When a Ga atom (bonded to 4 O; 3.93 Å from the defect) at interstitial H (charge +1; as a hydroxyl; nearest metals Zn at 2.4 Å, Ga at 2.6 Å, Ga at 2.6 Å, In at 3.1 Å and Zn at 3.2 Å) in low-density a-InGaZnO4 (ρ = 5.53 g/cm³) is calculated with r²SCAN (remark: such values missed their lab check; a learned potential made the glass), the quadrupole coupling C_Q of ⁷¹Ga is -16.2 MHz and the field-gradient asymmetry η is 0.44.